wet-etch acid hydrolysis of the Si-C bond of SiF3-CH2OH by H3O⁺ in water (cluster model of a low-κ film as made or after plasma), 3 added explicit waters, c(etchant) = 1 mol/L, along the associative path / LC-ωPBE-D3(BJ)/SMD//B3LYP-D4 (remark: this method missed its lab check; the change with temperature is unreliable; probably too high, as the hydronium must stay beside the bond) / log10 k (Eyring, per bond, k in s⁻¹, 80 °C, 1 M etchant) -13.6 / log10 k (Eyring, per bond, k in s⁻¹, 160 °C, 1 M etchant) -10.8
surface reaction SiCl2OCH3* → CH3O* + SiCl2* on the Si termination of HfSi(210) indexed with b < c < a / harmonic transition-state theory on rev-vdW-DF2 (remark: this method missed its lab check on barriers) / decadic logarithm of the forward rate coefficient in s⁻¹ at 200 °C 7.2 / decadic logarithm of the forward rate coefficient in s⁻¹ at 300 °C 8.3 / decadic logarithm of the forward rate coefficient in s⁻¹ at 400 °C 9.1 / log10 of the reverse rate constant in s⁻¹ at 300 °C, per site at unit coverages 8.0
the reaction P(CH3)3* → P(CH3)2* + CH3* on Al/Cu-terminated θ-CuAl2(101) / harmonic transition-state theory on r²SCAN+rVV10//rev-vdW-DF2 (remark: the same calculation in rev-vdW-DF2 missed its lab check on barriers) / decadic logarithm of the forward rate coefficient in s⁻¹ at 200 °C -7.0 / decadic logarithm of the forward rate coefficient in s⁻¹ at 300 °C -3.6 / decadic logarithm of the forward rate coefficient in s⁻¹ at 400 °C -1.1 / log10 of the reverse rate constant in s⁻¹ at 300 °C, per site at unit coverages -6.3 / log10 of the reactive sticking coefficient at 300 °C -7.8
TiN in Fm-3m, Sb_i diffusion / DFT (r2SCAN) (remark: not checked against measurements) / migration barrier in all three dimensions 2.61 eV / formation energy of the highest transition state for Sb migration, referenced to bulk Sb 17.34 eV / ΔE (true interstitial − most stable form, on a host atom's site) 1.74 eV / diffusion barrier between interstitial sites, excluding paths that rest on a host atom's site 1.14 eV
OH-terminated m-ZrO2(001) (7.5 bridging OH nm⁻²), Ta atom (in C12H29N3Ta; bonded to 3 N, and to 3 O of the surface) of the adsorbed product of the step O-H* + Ta(NtBu)(NEt2)3 → O-Ta(NtBu)(NEt2)2* + HNEt2, at a coverage of 0.93/nm² / r²SCAN+rVV10 (remark: the product may have lower forms) / minimum bond distance r_min(Ta–N) 1.78 Å / max. Ta-N bond distance 2.13 Å / shortest Ta–O bond length to the surface 2.15 Å / longest Ta–O bond length to the surface 2.35 Å / height above the topmost non-hydrogen atom of the adsorbate-free surface 1.2 Å
an N vacancy with added O near the interface of Si3N4 on the polar faces of GaN, 3.9 Å into the GaN from interface 1, the Ga face, (0001), of GaN against Si3N4 / hybrid DFT (HSE06) (remark: one site in one model; not checked against measurements) / Eb(O) at constant q = +1 (vs. free O atom, Eb > 0 means bound) 7.82 eV / energy cost of removing the bound O as a free atom with the Fermi energy at the valence band edge Ev of GaN 6.89 eV / binding energy relative to an isolated O atom with the Fermi level at midgap of GaN (positive = bound) 7.82 eV / oxygen binding energy referenced to the isolated atom in the n-type limit (Fermi energy at the CBM of GaN, positive if favorable) 7.32 eV
w-AlN, oxygen atom occupying a nitrogen lattice site neighboring a calcium atom occupying an aluminum lattice site, lowest formation energy configuration for each q / hybrid DFT (HSE06) (remark: not checked against measurements) / (0/+1) charge transition level above the VBM 0.52 eV / ∂(ε(+1/0) − E_VBM)/∂P -1 meV/GPa / ∂(E_CBM − ε(+1/0))/∂P 44 meV/GPa
C-doped InSb (F-43m, 9.0×10²⁰ cm⁻³, 6.25% of Sb sites substituted), without spin-orbit coupling, r2SCAN+rVV10 cell size and shape kept as before doping, periodically spaced neutral dopants / LAK on r²SCAN geometries (remark: not checked against measurements) / zone-folding-corrected Fermi velocity ratio vF(doped)/vF(undoped band) 0.94 / retained spectral weight (unfolded band, Fermi surface) 87 % / C band character at EF 1.3 % / Fermi-surface band character from the original atom on the dopant site, before substitution 4.8 %
model 2 of an amorphous SiO2 film on amorphous InGaZnO4, added Sn atom (bonded to 5 O at 1.98 to 2.28 Å and 1 F at 2.10 Å; 4.1 Å into the amorphous InGaZnO4 from the interface) at Sn on Ga's site with added F (charge 0; 5.0 Å into the amorphous InGaZnO4 from the interface) in a stack / PBEsol ΔSCF on HSE06 geometries (remark: atoms' shifts narrowly missed their lab check; one small model of the interface) / Sn 3d5/2 BE vs. amorphous InGaZnO4 VBM (calibrated to one measured line) 485.35 eV
saddle point for the gas-phase W(CH3)3Cl3 + Al(CH3)3 → W(CH3)4Cl2 + Al(CH3)2Cl ligand-exchange reaction, via the spin-singlet route / ωB97X-D3(BJ) / interatomic distance R(Al-Cl) of the incipient bond 2.39 Å / Mayer bond order between the bond-forming Al and Cl atoms 0.43
zincite (ZnO), gold atom occupying a zinc lattice site, 1E20 defects/cm3 of charge +1, Au relaxes away from the ideal site, phonon scattering by carriers not included / PBEsol (partly with r²SCAN force constants) + T-matrix and Boltzmann transport (remark: the same calculation in r2SCAN missed its lab check on dopants that give free carriers; the defect's scattering is probably a little low; sensitive to a small gap between the defect's levels) / κ_lat perpendicular to c at 300 K 24.1 W/mK / c-axis lattice thermal conductivity κL at 300 K 28.4 W/mK
zinc-blende GaAs in F-43m, O on As's site next to Te on As's site, charge +1, spin 1/2, about C1 symmetry, nucleus: O with 3 Ga at 1.97 to 2.02 Å, part of the defect, 3.04 Å from the atom with the most spin / r²SCAN on HSE06 geometries (remark: this charge is never the stable one) / oxygen-17 quadrupole coupling constant (QCC) 6.82 MHz / site spin magnetisation (Voronoi-cell integration) 0.085 electrons
amorphous In-Ga-O with In:Ga = 1:5, O atom (bonded to 3 Ga; 1.96 Å from the defect) at interstitial H (charge +1; as a hydroxyl; nearest metals Ga at 2.4 Å, Ga at 2.5 Å, Ga at 2.6 Å, Ga at 2.8 Å and Ga at 3.1 Å) / HSE06 on r²SCAN geometries (remark: such values missed their lab check; a learned potential made the glass; includes a lasting rearrangement of the glass) / ¹⁷O C_Q 5.53 MHz
a-In–Ga–Zn–O with cation ratio In:Ga:Zn = 10:1:1, In atom (bonded to 5 O at 2.09 to 2.18 Å), defect-free, melt-quenched sample 5 / HSE06 on r²SCAN geometries (remark: such values missed their lab check, which had only other elements; a learned potential made the glass) / nuclear quadrupole interaction constant C_Q(¹¹⁵In) 169 MHz
fluorinated m-HfO2(-111) slab with F coverage of 18.3 nm⁻², recoil ejection of O from the surface, kick 50° from the outward normal at a random open azimuth to the O atom with 3 O-Hf bonds to the surface, 1.84 Å below the highest atom, 1.31 nm² cell at 0 K, single trajectory after a 14.48 eV recoil / r²SCAN molecular dynamics / normal translational energy En of O at time 6.29 fs 5.66 eV / normal translational energy En of O at time 12.75 fs 4.01 eV / normal translational energy En of O at time 20.53 fs 2.57 eV / normal translational energy En of O at time 30.8 fs 1.90 eV / normal translational energy En of O at time 41.67 fs 1.37 eV / normal translational energy En of O at time 54.49 fs 1.09 eV
IrCl3* dissociation to IrCl2* + Cl* on C2H5/Ir(111) with 4.8 C2H5 species/nm², surface cell area 1.03 nm² / optB88-vdW//rev-vdW-DF2 (remark: the same calculation in rev-vdW-DF2 missed its lab check on clean surfaces' barriers; the layer rearranges into a higher form than its reference, and a lower one may exist) / reaction barrier measured from the adsorbed reactant 0.33 eV / saddle-point energy with respect to the gaseous reactant -3.19 eV / change in apparent activation energy relative to the clean surface, both measured from the gas phase 1.02 eV
RhSi in Pnma, P_i diffusion, P on the Si site with that Si atom displaced, slowest direction, along [100] / r²SCAN+rVV10 + harmonic transition-state theory on rescaled r²SCAN geometries and vibrations (remark: not checked against measurements; the lowest interstitial has a host atom off its site, which may take a high barrier to reach; in the undisturbed crystal it would dissolve less, bind to vacancies more strongly and perhaps move faster; one saddle of the network is mostly a move of host atoms, with an assumed prefactor; one hop wasn't confirmed by a DFT saddle, so a barrier may be higher; most of the impurity would be trapped at vacancies, so a measured diffusivity would be lower; reaching this path from the most stable site may cost more) / log10 of the diffusion coefficient in m²/s at 100 °C -25.7 / log10 of the diffusion coefficient in m²/s at 400 °C -17.5 / log10 of the diffusion coefficient in m²/s at 800 °C -13.6 / diffusion Ea (local Arrhenius slope, 400 °C) 1.37 eV / log10 of the diffusion pre-exponential factor D0 (m²/s) at 400 °C -7.2
hexagonal La2O3, vacant oxygen site neighboring an aluminum atom occupying a lanthanum lattice site, charge +2, on the O site with 6 La at 2.73 Å and the O site with 4 La at 2.37 to 2.45 Å, atom: O with 1 Al at 1.81 Å and 3 La at 2.38 to 2.43 Å, 1.8 Å from the defect / HSE06 ΔSCF on r²SCAN geometries (remark: such values missed their lab check) / O 1s BE shift referenced to the same crystallographic site in the pristine host 0.88 eV / O 1s binding energy minus its site-averaged value in the defect-free lattice 1.01 eV
Mo3Si in Pm-3n, cobalt diffusion via vacancies, substitutional on the Mo site, paired with V_Mo / DFT (r2SCAN) / Bader charge of Co in the lowest-energy configuration -0.12 e / magnetic moment of the cobalt atom in the minimum-energy configuration 1.36 μB / relaxation volume Ω_rel of the lowest-energy state -9.6 Å^3 / nearest cobalt-molybdenum separation in the lowest-energy state 2.43 Å / nearest cobalt-silicon separation in the lowest-energy state 2.64 Å
CaNiIn4 in Cmcm / PBEsol + Boltzmann transport (remark: the same calculation in r2SCAN missed its lab check) / electron-phonon resistivity at 295 K along [100] 9.25 micro-ohm cm / electron-phonon resistivity at 295 K along [010] 19.5 micro-ohm cm / phonon-limited electrical resistivity along c at 295 K 14.2 micro-ohm cm / direction-averaged phonon-limited resistivity at 295 K 13.1 micro-ohm cm
tin solute at the Σ3[1-10](111) symmetrical tilt grain boundary in body-centered cubic tungsten, W substitutional site, 2.9 Å off the boundary plane, 1 solute/0.70 nm² / DFT (r2SCAN) (remark: this method missed its lab check) / E_seg vs. substitutional solute in bulk W (E_seg < 0: segregation favored) -0.21 eV
beta-Ga2O3 in C2/m, S on O's site, threefold (two octahedral Ga neighbors) O site, charge +2, S relaxed off the site, no free-carrier scattering, 1e20 defects/cm³, axes b < c < a / PBEsol (partly with r²SCAN force constants) + T-matrix and Boltzmann transport (remark: the same calculation in r2SCAN missed its lab check on dopants that give free carriers; the defect's scattering is probably a little low) / κph (∥ a, 300 K) 10.7 W/mK / κL along b at 300 K 15.9 W/mK / lattice thermal conductivity κL along c* at 300 K 13.7 W/mK
SiO2/4H-SiC(11-20) interface, Si atom (bonded to 3 C at 1.87 to 1.93 Å and 1 Si at 2.44 Å; 2.1 Å from the defect's centre; 0.7 Å into the 4H-SiC from the interface) at an O vacancy with added H (charge +1; 0.7 Å into the amorphous SiO2 from the interface) in a stack / PBEsol ΔSCF on HSE06 geometries (remark: atoms' shifts narrowly missed their lab check; one small model of the interface; the passivant doesn't stay bonded at the defect; the frozen core made Si's shifts 12% too large in test molecules) / Si 2p core-level shift relative to the same atom in the defect-free structure 0.11 eV / contribution of initial-state effects to the silicon 2p XPS shift compared with the same atom without the defect 0.50 eV / final-state relaxation contribution to the Si 2p BE shift vs. the same atom with no defect -0.39 eV
H-covered 4H-SiC(000-1), reaction CH4(g) + H* → CH3* + H2(g) (exchange with a surface group; the two bonds swap partners) at a surface C atom, 0.98 nm² cell / HSE06-D3(BJ)//r²SCAN+rVV10 (remark: not checked against measurements) / E_ads before reaction (negative = bound) -0.14 eV / reaction energy from separated reactants to separated products 0.80 eV / reaction energy ΔEr before product desorption, referenced to the separated reactants 0.74 eV / energy required to desorb the gaseous product 0.06 eV
InF3(01-12), ligand transfer F* + AlCl(CH3)2 → CH3* + AlFCl(CH3), which hands CH3 to a top In atom (originally bonded to 6 F), 1.17 nm² cell / r²SCAN+rVV10 (remark: not checked against measurements) / energy of the lowest-energy bound state located relative to the separated reactants -3.14 eV / reaction energy from the most strongly bound state found to the separated products 2.82 eV
alpha-Ge, nitrogen at a substitutional site neighboring arsenic at a substitutional site, experimental lattice constants, q = 0, C_3v point group / DFT (r2SCAN) / mean bond length d_N–Ge from the defect N to its 3 nearest Ge atoms (64-atom host supercell, 1×1×1 k-mesh) 1.947 Å / total spin magnetic moment 0 μB
SiO2 glass of ordinary density modelled by the bond-switching method, one HCl molecule, deepest energy well in a single cell, centered 3.19 Å from the closest atom of the undisturbed matrix, with a closest contact of 1.95 Å between H and O / r²SCAN+rVV10 (remark: not checked against measurements; the glass is a bond-switching model) / dissolution energy (referenced to the free gas, negative if favorable) -0.44 eV / change in zero-point energy on dissolution 0.05 eV
BCl3/WC(0001) (W-terminated, clean), undissociated, 1.14 molecules/nm² / rev-vdW-DF2 (remark: the same calculation in r2SCAN+rVV10 missed its lab check; at best metastable, as a reacted form is lower in r2SCAN+rVV10) / adsorption energy, negative when adsorption is favourable -2.20 eV
GaAs (F-43m) with Hg on 6.25% of the Ga sites (1.4×10²¹ cm⁻³), periodic array of neutral dopants, at the undoped r2SCAN lattice, no spin-orbit coupling / HSE06 on r²SCAN geometries (remark: not checked against measurements) / rms hole–defect scattering matrix element of the dopant multiplied by supercell volume Ω, for q = 0.78 Å⁻¹ at 0.29 eV from the valence band maximum 120 eV Å³
m-Hf0.5Zr0.5O2 (101) slab in vacuum (P21/c, 8 cation layers), alternating Hf and Zr planes, 2 H2O adsorbed per 41 Å² cell on each surface / r²SCAN+rVV10 (remark: not checked against measurements; sensitive to the arrangement of H; the k-mesh can miss a band edge) / EA (bulk band edge, mean of both faces) 2.84 eV
Al diffusion along the coincidence interface of Cu(111) with Ti(0001), matched at 4:3 surface cells, rotated by 30°, Ti strained by -0.6% and -0.6% / RPBE (remark: the same calculation in r2SCAN missed its lab check; an idealized interface; may depend on the cell's width) / energy of interstitial or interstitialcy Al above the most favourable Al configuration there 1.61 eV
CaF2 surface with (111) orientation, reaction Ca* + 2 F* + 2 CH3OH(g) → Ca vacancy + Ca(OCH3)2(g) + 2 HF(g) at a top Ca atom (originally bonded to 7 F), 1.52 nm² surface cell / RPBE//r²SCAN+rVV10 (remark: r2SCAN+rVV10 missed its lab check on which materials etch) / overall ΔE per removed atom 6.12 eV